Ag2Ga2GeO6 (space group C2/m) | WC | hole effective mass (harmonic mean over directions) 1.707 m0